Calculated properties

crystal & symmetry & system & functional & displacement u_⊥ from the bulk lattice site (normal to the vicinal plane, positive outwards) [angstrom] & average bond length change relative to bulk [%] \\
\hline
RuAl & #221 & [1-10] step on the (110) surface, unreconstructed single-layer step, vicinal (5 5 -1) surface, terrace width 14.9 Å, second most stable edge termination in PBEsol at mid-range chemical potentials, lowest-coordinated atom Ru (CN 7), deficit of 0.5 Al atoms per period relative to bulk and terraces, for the Al atom with CN 9 (cutoff 3.09 Å) & PBEsol & 0.02 & -0.4 \\